Calculated properties

crystal & space group & system & functional & remark & result \\
\hline
BaCaMgP2 & Cmc21 & holes & HSE06+SOC & - & absolute Seebeck coefficient S(T = 300 K) at doping level N = 1e+18 cm⁻³ 435 μV/K; absolute Seebeck coefficient S(T = 300 K) at doping level N = 1e+19 cm⁻³ 243 μV/K; absolute Seebeck coefficient S(T = 300 K) at doping level N = 1e+20 cm⁻³ 98 μV/K; absolute Seebeck coefficient S(T = 300 K) at doping level N = 1e+21 cm⁻³ 29 μV/K \\
Na2SnO3 & C2/c & electrons & r2SCAN+SOC & - & absolute Seebeck coefficient S(T = 300 K) at doping level N = 1e+18 cm⁻³ -359 μV/K; absolute Seebeck coefficient S(T = 300 K) at doping level N = 1e+19 cm⁻³ -173 μV/K; absolute Seebeck coefficient S(T = 300 K) at doping level N = 1e+20 cm⁻³ -50 μV/K \\
PtYGe$_{2}$ & Immm, No. 71 & holes in the valence band & HSE06+SOC & - & absolute Seebeck coefficient S(T = 300 K) at doping level N = 1e+18 cm⁻³ 4 μV/K; absolute Seebeck coefficient S(T = 300 K) at doping level N = 1e+19 cm⁻³ 4 μV/K; absolute Seebeck coefficient S(T = 300 K) at doping level N = 1e+20 cm⁻³ 3 μV/K; absolute Seebeck coefficient S(T = 300 K) at doping level N = 1e+21 cm⁻³ 5 μV/K \\
NaLiSe & Pnma & holes & HSE06+SOC & - & absolute Seebeck coefficient S(T = 300 K) at doping level N = 1e+18 cm⁻³ 538 μV/K; absolute Seebeck coefficient S(T = 300 K) at doping level N = 1e+19 cm⁻³ 344 μV/K; absolute Seebeck coefficient S(T = 300 K) at doping level N = 1e+20 cm⁻³ 175 μV/K; absolute Seebeck coefficient S(T = 300 K) at doping level N = 1e+21 cm⁻³ 59 μV/K \\
Pt2SeS3 & C2/m & holes & r2SCAN+SOC & The undoped crystal's own electrons and holes change the coefficient by 10 μV/K or more up to 10¹⁹ per cm³ at 900 K, and the second set's often at heavier doping and lower temperature too. Those values, of which some even have their sign reversed, hang on the gap, and on giving electrons and holes the same relaxation time. r2SCAN usually makes a gap too narrow. HSE06 gives these bands a gap of 1.45 eV & absolute Seebeck coefficient S(T = 300 K) at doping level N = 1e+18 cm⁻³ 679 μV/K; absolute Seebeck coefficient S(T = 300 K) at doping level N = 1e+19 cm⁻³ 481 μV/K; absolute Seebeck coefficient S(T = 300 K) at doping level N = 1e+20 cm⁻³ 286 μV/K; absolute Seebeck coefficient S(T = 300 K) at doping level N = 1e+21 cm⁻³ 100 μV/K \\
Mo$_{2}$RuSe$_{4}$ & P-1, No. 2 & holes in the valence band & r2SCAN+SOC & The undoped crystal's own electrons and holes change the coefficient by 10 μV/K or more up to 10¹⁸ per cm³ at 600 K and up to 10¹⁹ at 900 K, and the second set's often at heavier doping and lower temperature too. Those values, of which some even have their sign reversed, hang on the gap, and on giving electrons and holes the same relaxation time. r2SCAN usually makes a gap too narrow. HSE06 gives these bands a gap of 0.85 eV & absolute Seebeck coefficient S(T = 300 K) at doping level N = 1e+18 cm⁻³ 480 μV/K; absolute Seebeck coefficient S(T = 300 K) at doping level N = 1e+19 cm⁻³ 287 μV/K; absolute Seebeck coefficient S(T = 300 K) at doping level N = 1e+20 cm⁻³ 124 μV/K; absolute Seebeck coefficient S(T = 300 K) at doping level N = 1e+21 cm⁻³ 55 μV/K \\
Ba$_{2}$MgB$_{2}$O$_{6}$ & R-3m, No. 166 & electrons as charge carriers & r2SCAN+SOC & - & absolute Seebeck coefficient S(T = 300 K) at doping level N = 1e+18 cm⁻³ -608 μV/K; absolute Seebeck coefficient S(T = 300 K) at doping level N = 1e+19 cm⁻³ -410 μV/K; absolute Seebeck coefficient S(T = 300 K) at doping level N = 1e+20 cm⁻³ -215 μV/K; absolute Seebeck coefficient S(T = 300 K) at doping level N = 1e+21 cm⁻³ -53 μV/K \\
Ge$_{3}$AsP$_{2}$ & C2/m, No. 12 & holes in the valence band & HSE06+SOC & - & absolute Seebeck coefficient S(T = 300 K) at doping level N = 1e+18 cm⁻³ 456 μV/K; absolute Seebeck coefficient S(T = 300 K) at doping level N = 1e+19 cm⁻³ 262 μV/K; absolute Seebeck coefficient S(T = 300 K) at doping level N = 1e+20 cm⁻³ 98 μV/K; absolute Seebeck coefficient S(T = 300 K) at doping level N = 1e+21 cm⁻³ 14 μV/K \\
Ba2Se3S & P1 & electrons & HSE06+SOC & - & absolute Seebeck coefficient S(T = 300 K) at doping level N = 1e+18 cm⁻³ -599 μV/K; absolute Seebeck coefficient S(T = 300 K) at doping level N = 1e+19 cm⁻³ -401 μV/K; absolute Seebeck coefficient S(T = 300 K) at doping level N = 1e+20 cm⁻³ -207 μV/K; absolute Seebeck coefficient S(T = 300 K) at doping level N = 1e+21 cm⁻³ -26 μV/K \\
V$_{2}$Nb$_{2}$BaO$_{11}$ & R-3m, No. 166 & electrons as charge carriers & r2SCAN+SOC & - & absolute Seebeck coefficient S(T = 300 K) at doping level N = 1e+18 cm⁻³ -521 μV/K; absolute Seebeck coefficient S(T = 300 K) at doping level N = 1e+19 cm⁻³ -327 μV/K; absolute Seebeck coefficient S(T = 300 K) at doping level N = 1e+20 cm⁻³ -164 μV/K; absolute Seebeck coefficient S(T = 300 K) at doping level N = 1e+21 cm⁻³ -72 μV/K \\
breyite (CaSiO3) & P-1 & holes & r2SCAN+SOC & - & absolute Seebeck coefficient S(T = 300 K) at doping level N = 1e+18 cm⁻³ 714 μV/K; absolute Seebeck coefficient S(T = 300 K) at doping level N = 1e+19 cm⁻³ 515 μV/K; absolute Seebeck coefficient S(T = 300 K) at doping level N = 1e+20 cm⁻³ 317 μV/K; absolute Seebeck coefficient S(T = 300 K) at doping level N = 1e+21 cm⁻³ 117 μV/K \\
FePSe & P21/c & electrons & HSE06+SOC & - & absolute Seebeck coefficient S(T = 300 K) at doping level N = 1e+18 cm⁻³ -600 μV/K; absolute Seebeck coefficient S(T = 300 K) at doping level N = 1e+19 cm⁻³ -402 μV/K; absolute Seebeck coefficient S(T = 300 K) at doping level N = 1e+20 cm⁻³ -212 μV/K; absolute Seebeck coefficient S(T = 300 K) at doping level N = 1e+21 cm⁻³ -75 μV/K \\
CaPdB$_{2}$O$_{6}$ & R-3, No. 148 & electrons as charge carriers & r2SCAN+SOC & - & absolute Seebeck coefficient S(T = 300 K) at doping level N = 1e+18 cm⁻³ -773 μV/K; absolute Seebeck coefficient S(T = 300 K) at doping level N = 1e+19 cm⁻³ -574 μV/K; absolute Seebeck coefficient S(T = 300 K) at doping level N = 1e+20 cm⁻³ -376 μV/K; absolute Seebeck coefficient S(T = 300 K) at doping level N = 1e+21 cm⁻³ -183 μV/K \\
CuAg$_{2}$PTe$_{4}$ & I-4, No. 82 & holes in the valence band & r2SCAN+SOC & The undoped crystal's own electrons and holes change the coefficient by 10 μV/K or more up to 10¹⁹ per cm³ at 300 K, up to 10²⁰ at 600 K and up to 10²⁰ at 900 K, and the second set's often at heavier doping and lower temperature too. Those values hang on the overlap, and on giving electrons and holes the same relaxation time. r2SCAN can close a real gap. HSE06 gives these bands a gap of 0.37 eV & absolute Seebeck coefficient S(T = 300 K) at doping level N = 1e+18 cm⁻³ 3 μV/K; absolute Seebeck coefficient S(T = 300 K) at doping level N = 1e+19 cm⁻³ 38 μV/K; absolute Seebeck coefficient S(T = 300 K) at doping level N = 1e+20 cm⁻³ 79 μV/K; absolute Seebeck coefficient S(T = 300 K) at doping level N = 1e+21 cm⁻³ 40 μV/K \\
Sb2O2(SO4) & P21212 & holes & r2SCAN+SOC & - & absolute Seebeck coefficient S(T = 300 K) at doping level N = 1e+18 cm⁻³ 699 μV/K; absolute Seebeck coefficient S(T = 300 K) at doping level N = 1e+19 cm⁻³ 501 μV/K; absolute Seebeck coefficient S(T = 300 K) at doping level N = 1e+20 cm⁻³ 305 μV/K; absolute Seebeck coefficient S(T = 300 K) at doping level N = 1e+21 cm⁻³ 121 μV/K \\
Sc$_{2}$Pt$_{2}$O$_{7}$ & Fd-3m, No. 227 & electrons as charge carriers & HSE06+SOC & - & absolute Seebeck coefficient S(T = 300 K) at doping level N = 1e+18 cm⁻³ -554 μV/K; absolute Seebeck coefficient S(T = 300 K) at doping level N = 1e+19 cm⁻³ -357 μV/K; absolute Seebeck coefficient S(T = 300 K) at doping level N = 1e+20 cm⁻³ -171 μV/K; absolute Seebeck coefficient S(T = 300 K) at doping level N = 1e+21 cm⁻³ -46 μV/K \\
GaBiTeO$_{6}$ & P312, No. 149 & electrons as charge carriers & HSE06+SOC & - & absolute Seebeck coefficient S(T = 300 K) at doping level N = 1e+18 cm⁻³ -441 μV/K; absolute Seebeck coefficient S(T = 300 K) at doping level N = 1e+19 cm⁻³ -250 μV/K; absolute Seebeck coefficient S(T = 300 K) at doping level N = 1e+20 cm⁻³ -106 μV/K; absolute Seebeck coefficient S(T = 300 K) at doping level N = 1e+21 cm⁻³ -35 μV/K \\
YAs$_{3}$O$_{9}$ & Cc, No. 9 & holes in the valence band & HSE06+SOC & The holes are so heavy that they may hop rather than move in bands, which the calculation assumes & absolute Seebeck coefficient S(T = 300 K) at doping level N = 1e+18 cm⁻³ 712 μV/K; absolute Seebeck coefficient S(T = 300 K) at doping level N = 1e+19 cm⁻³ 514 μV/K; absolute Seebeck coefficient S(T = 300 K) at doping level N = 1e+20 cm⁻³ 316 μV/K; absolute Seebeck coefficient S(T = 300 K) at doping level N = 1e+21 cm⁻³ 122 μV/K \\
HgGeS & Pmmn, No. 59 & electrons as charge carriers & r2SCAN+SOC & The undoped crystal's own electrons and holes change the coefficient by 10 μV/K or more up to 10²⁰ per cm³ at 300 K, up to 10²⁰ at 600 K and up to 10²⁰ at 900 K, and the second set's often at heavier doping and lower temperature too. Those values hang on the overlap, and on giving electrons and holes the same relaxation time. r2SCAN can close a real gap. HSE06 gives these bands no gap & absolute Seebeck coefficient S(T = 300 K) at doping level N = 1e+18 cm⁻³ -8 μV/K; absolute Seebeck coefficient S(T = 300 K) at doping level N = 1e+19 cm⁻³ -8 μV/K; absolute Seebeck coefficient S(T = 300 K) at doping level N = 1e+20 cm⁻³ -14 μV/K; absolute Seebeck coefficient S(T = 300 K) at doping level N = 1e+21 cm⁻³ -35 μV/K \\
BaInBF$_{6}$ & P1, No. 1 & electrons as charge carriers & r2SCAN+SOC & - & absolute Seebeck coefficient S(T = 300 K) at doping level N = 1e+18 cm⁻³ -477 μV/K; absolute Seebeck coefficient S(T = 300 K) at doping level N = 1e+19 cm⁻³ -282 μV/K; absolute Seebeck coefficient S(T = 300 K) at doping level N = 1e+20 cm⁻³ -112 μV/K; absolute Seebeck coefficient S(T = 300 K) at doping level N = 1e+21 cm⁻³ -40 μV/K \\
Bi$_{2}$O$_{3}$ & P6$_{3}$mc, No. 186 & electrons as charge carriers & r2SCAN+SOC & - & absolute Seebeck coefficient S(T = 300 K) at doping level N = 1e+18 cm⁻³ -422 μV/K; absolute Seebeck coefficient S(T = 300 K) at doping level N = 1e+19 cm⁻³ -229 μV/K; absolute Seebeck coefficient S(T = 300 K) at doping level N = 1e+20 cm⁻³ -106 μV/K; absolute Seebeck coefficient S(T = 300 K) at doping level N = 1e+21 cm⁻³ -36 μV/K \\
ZrSrF$_{6}$ & Cmme, No. 67 & electrons as charge carriers & r2SCAN+SOC & The electrons are so heavy that they may hop rather than move in bands, which the calculation assumes & absolute Seebeck coefficient S(T = 300 K) at doping level N = 1e+18 cm⁻³ -768 μV/K; absolute Seebeck coefficient S(T = 300 K) at doping level N = 1e+19 cm⁻³ -569 μV/K; absolute Seebeck coefficient S(T = 300 K) at doping level N = 1e+20 cm⁻³ -371 μV/K; absolute Seebeck coefficient S(T = 300 K) at doping level N = 1e+21 cm⁻³ -173 μV/K \\
SnBa$_{2}$Se$_{2}$S$_{2}$ & P2$_{1}$/m, No. 11 & holes in the valence band & r2SCAN+SOC & - & absolute Seebeck coefficient S(T = 300 K) at doping level N = 1e+18 cm⁻³ 488 μV/K; absolute Seebeck coefficient S(T = 300 K) at doping level N = 1e+19 cm⁻³ 294 μV/K; absolute Seebeck coefficient S(T = 300 K) at doping level N = 1e+20 cm⁻³ 125 μV/K; absolute Seebeck coefficient S(T = 300 K) at doping level N = 1e+21 cm⁻³ 24 μV/K \\
Sr3Sc2O6 & I4/mmm & electrons & r2SCAN+SOC & - & absolute Seebeck coefficient S(T = 300 K) at doping level N = 1e+18 cm⁻³ -564 μV/K; absolute Seebeck coefficient S(T = 300 K) at doping level N = 1e+19 cm⁻³ -366 μV/K; absolute Seebeck coefficient S(T = 300 K) at doping level N = 1e+20 cm⁻³ -169 μV/K; absolute Seebeck coefficient S(T = 300 K) at doping level N = 1e+21 cm⁻³ -27 μV/K \\